Computed values

Calculations on Li2MoO3 [C2/m] with r2SCAN+U yield a net moment of 0.00 μB per atom.

Calculations on Rb4PaPu3S8 [R-3m, no. 166] with r2SCAN+rVV10 yield a net moment of 1.06 μB per atom.

With r2SCAN, we obtain for Mn2FePd5 [I4/mmm] a net moment of 0.61 μB per atom.

With r2SCAN, we obtain for WCr4Pt [F-43m, no. 216] a net moment of 0.00 μB per atom.

Calculations on Na3Th2PuN6 [C2/m, no. 12] with r2SCAN yield a net moment of 0.08 μB per atom.

With r2SCAN, we obtain for La8Co3Pd2 [C2/m, no. 12] a net moment of 0.00 μB per atom.

With r2SCAN, we obtain for Cu3O4 [Ibam, no. 72] a net moment of 0.00 μB per atom.

With r2SCAN+U, we obtain for KU3O9 [Cmmm, no. 65] a net moment of 0.00 μB per atom.

With r2SCAN, we obtain for CoPt2Cu [Pmmm, no. 47] a net moment of 0.68 μB per atom.

With r2SCAN, we obtain for Eu3Lu2Sb3O14 [R-3m, no. 166] a net moment of 0.90 μB per atom.

Calculations on FeCo2 [Cmcm] with r2SCAN yield a net moment of 2.22 μB per atom.

Calculations on La3AlTiS7 [P6_3, no. 173] with r2SCAN yield a net moment of 0.17 μB per atom.

Calculations on Ti2Te2O5F5 [P2_1/m, no. 11] with r2SCAN+U+rVV10 yield a net moment of 0.07 μB per atom.

With r2SCAN, we obtain for Ni3Pd2 [R-3m] a net moment of 0.00 μB per atom.

Calculations on Ni2In-type MnFeGe [P63/mmc] with r2SCAN yield a net moment of 1.90 μB per atom.

With r2SCAN, we obtain for Mn3Al2Si3 [P-1, no. 2] a net moment of 0.00 μB per atom.

Calculations on MnBr3 (manganese tribromide) [P-1, no. 2] with r2SCAN+U+rVV10 yield a net moment of 0.00 μB per atom.

With r2SCAN, we obtain for EuB8O11(OH)4 [P2_1, no. 4] a net moment of 0.25 μB per atom.

Calculations on RbNiI3 [P63/mmc] with r2SCAN+U+rVV10 yield a net moment of 0.00 μB per atom.

With r2SCAN, we obtain for Ti6FePd [C2/m] a net moment of 0.00 μB per atom.

Calculations on V2NiGe [P2_1/m, no. 11] with r2SCAN yield a net moment of 0.00 μB per atom.

Calculations on BaLa2Co3O9 [P-3, no. 147] with r2SCAN+U yield a net moment of 0.33 μB per atom.

With r2SCAN, we obtain for Ba2YbRuO6 [Fm-3m] a net moment of 0.00 μB per atom.

With r2SCAN+U+rVV10, we obtain for Li2CaMnI6 [R3, no. 146] a net moment of 0.00 μB per atom.

Calculations on Rb2AuPuO6 [I4/mmm] with r2SCAN yield a net moment of 0.00 μB per atom.

With r2SCAN, we obtain for Sr2YCu2NbO8 [P4/mmm, no. 123] a net moment of 0.00 μB per atom.

With r2SCAN, we obtain for Ca2CdOsO6 [R3, no. 146] a net moment of 0.20 μB per atom.

Calculations on GdNi12B6 [R-3m, no. 166] with r2SCAN yield a net moment of 0.00 μB per atom.

With r2SCAN, we obtain for Ti45Se16 [C2/m, no. 12] a net moment of 0.00 μB per atom.

Calculations on Mg30NiVO32 [P4/mmm, no. 123] with r2SCAN+U yield a net moment of 0.08 μB per atom.

With r2SCAN, we obtain for Ba2SrCa7 [Cmmm, no. 65] a net moment of 0.02 μB per atom.

With r2SCAN+rVV10, we obtain for TlAgBiCl6 [C2, no. 5] a net moment of 0.00 μB per atom.